| Formula | System | Theory | Remark | Quadrupole coupling C_Q of ⁶⁷Zn [MHz] |
|---|---|---|---|---|
| amorphous In-Ga-Zn-O (In:Ga:Zn = 4:2:3) | Zn atom (bonded to 4 O at 1.91 to 2.06 Å), pristine, quenched model 2 | LAK on r²SCAN geometries | such values missed their lab check; a learned potential made the glass | 25.6 |